crystal; space group; system; observed; functional; remark; surface energy [J/m2]
Ti₃GaO; Cmcm, No. 63; (131) face; -; DFT-r2SCAN; -; 1.94
Hg2CdSe2S; Cmc21; (310) surface; -; r2SCAN+rVV10; -; 0.33
LaMg₈Al₄; I4/mmm, No. 139; (112) face; -; DFT-r2SCAN; -; 0.84
In₂Te₂S; Imm2, No. 44; (110) face; -; r2SCAN+rVV10; -; 0.45
orthorhombic magnesium tin nitride; -; (100) face; -; DFT-r2SCAN; -; 1.78
Pb3Te4; R-3m; (11-26) surface; -; r2SCAN+rVV10; -; 0.29
Y₁₀Ge₃Si₃; P-62m, No. 189; (10-10) face; -; DFT-r2SCAN; -; 1.38
Pb₆Se₅; C2/m, No. 12; (131) face; -; r2SCAN+rVV10; -; 0.29
MnFeSi₂; P2₁, No. 4; (101) face; -; DFT-r2SCAN; -; 1.93
antiperovskite Y₃InC; -; (310) face; -; DFT-r2SCAN; -; 1.52
beta-Sn; I41/amd; (101) surface; Sn (I41/amd): mean surface energy = 0.685 J/m² (solid-vapour, at the melting point); DFT-r2SCAN; -; 0.46
Cs6HgO2; P-31m; (2-1-12) surface; -; r2SCAN+rVV10; -; 0.20
ScAlCO; R-3m, No. 166; (01-12) face; -; DFT-r2SCAN; -; 1.60
TiMo3; Immm; (110) surface; -; DFT-r2SCAN; -; 3.03
RbNaCrO₄; P31c, No. 159; (11-20) face, non-spin-polarized; -; DFT-r2SCAN; -; 0.30
InSn₂Br₅; I4/mcm, No. 140; (110) face; -; r2SCAN+rVV10; -; 0.25
AgCuZnSnSe4; I-4; (100) surface; -; r2SCAN+rVV10; -; 0.68
Zr4CuP; P4/mcc; (332) surface; -; DFT-r2SCAN; -; 1.83
chalcopyrite LiInSe2; I-42d; (102) surface; -; DFT-r2SCAN; -; 0.49
Ca3GeN3; R-3; (3-2-12) surface; -; DFT-r2SCAN; -; 0.86
Ti₃Zn₂Ga; Cmmm, No. 65; (131) face; -; DFT-PBEsol; -; 1.94
TmTaB₄; Pbam, No. 55; (110) face; -; DFT-r2SCAN; -; 2.70
KNbS₅; P2₁/c, No. 14; (10-1) face; -; DFT-r2SCAN; -; 0.16
Hf2TaMn3; P63/mmc; (21-30) surface; -; DFT-r2SCAN; -; 2.33
ZrVO₄; P2/c, No. 13; (11-1) face; -; DFT-r2SCAN; -; 1.00
MoIr7; Fm-3m; (331) surface; -; DFT-r2SCAN; -; 2.99
Ag₂HgSnS₄; Pmn2₁, No. 31; (010) face; -; r2SCAN+rVV10; -; 0.31
BaPb₂Bi₂; I4/mmm, No. 139; (103) face; -; r2SCAN+rVV10; perhaps lowered by a distortion; 0.40
Ta₃Ru₄Cu; Pmmm, No. 47; (001) face; -; DFT-r2SCAN; -; 2.45
ZrRhSb; F-43m, No. 216; (331) face; -; DFT-r2SCAN; may be polar; 1.88
AgCuHgSiSe₄; I-4, No. 82; (101) face; -; DFT-r2SCAN; may be polar; 0.37
Sr₂Mn₂CuAs₂O₂; I-4m2, No. 119; (106) face; -; DFT-r2SCAN; -; 0.98